Within rev-vdW-DF2//r2SCAN+rVV10, the reaction O-AlMeCl* + H2O → O-AlCl(OH)* + CH4 (co-reactant's ligand exchange; following O-H* + AlMe2Cl → O-AlMeCl* + CH4; the grafted Al is bonded to one O and one OH of the surface) on α-cristobalite SiO2(101) with single silanols (one OH per surface Si) at 4.9 per nm² (A = 1.63 nm² per surface cell) (remark: not checked against measurements) is found to have an adsorption energy before reaction (negative if bound) of -1.02 eV, a reaction energy (from the separated reactants to the separated products) of -1.37 eV, a reaction energy (from the separated reactants to the separated products, at the best site found) of -1.57 eV, a reaction energy (from the separated reactants to the adsorbed products, before desorption) of -1.51 eV and a desorption energy of the gaseous product of 0.14 eV.

Within ωB97M-V//r2SCAN+rVV10, the reaction N-H* + Hf(MeCp)2Me(OMe) → N-Hf(MeCp)2(OMe)* + CH4 (first ligand exchange) on β-Si3N4(0001) bearing 6.0 NH2 groups and 6.0 NH groups per nm² (A = 1.50 nm² per surface cell) (remark: not checked against measurements) is found to have an adsorption energy before reaction (negative if bound) of -0.83 eV, a reaction energy (from the separated reactants to the separated products) of -1.24 eV, a reaction energy (from the separated reactants to the separated products, at the best site found) of -1.43 eV, a reaction energy (from the separated reactants to the adsorbed products, before desorption) of -1.42 eV and a desorption energy of the gaseous product of 0.18 eV.

Within ωB97M-V//r2SCAN+rVV10, the reaction H2O(g) → OH* + H* (dissociative adsorption; OH goes to the Al atom and H to the N atom) at two bonded surface atoms (bare Al and bare N) on clean AlN (11-20) (A = 1.07 nm² per surface cell) (remark: not checked against measurements) is found to have an adsorption energy before reaction (negative if bound) of -1.87 eV and a reaction energy (from the separated reactants to the product, at the best site found) of -2.19 eV.

The etch step (*Si)GeBr3 + Br(g) → *Si• + GeBr4(g) (Br• breaking the last Ge-Si back bond, from the Ge side) on Si(111), with one H on each top Si atom (1.15 nm² cell) was studied in RPBE//r2SCAN+rVV10 (remark: not checked against measurements; without the halogen atom's spin-orbit coupling), where its adsorption energy before reaction (negative if bound) equals -0.17 eV, its reaction energy (from the separated reactants to the separated products) equals -1.08 eV and its reaction energy (from the separated reactants to the adsorbed products, before desorption) equals -0.82 eV.